Calculated properties

Formula	System	Theory	Remark	Adsorption energy E<sub>ads</sub> before reaction (negative = exothermic) [eV]	Relative energy of the product (separated reactants = 0) [eV]
Si(100)-(2×1):Cl with one Cl per dimer atom	etch step (*Ge)(*Si)(*SiCl)SiCl + HCl(g) → (*Si)(*SiCl)SiCl2 + *GeH (HCl breaking the Si-Ge back bond; Ge in place of one of the site's Si neighbours), simulation cell of 1.18 nm²	RPBE//r2SCAN+rVV10	not checked against measurements	0.07	1.10
hydroxylated α-cristobalite SiO<sub>2</sub>(101) (4.9 OH/nm², single silanols)	etch step (*O)2Si(OH)2 + H2O(g) → (*O)Si(OH)3 + *OH (H2O breaking the Si-O back bond; once the site has reacted with 1 H2O), simulation cell of 1.63 nm²	HSE06-D3(BJ)//r2SCAN+rVV10 with a CCSD(T) cluster correction	not checked against measurements	-0.71	-0.11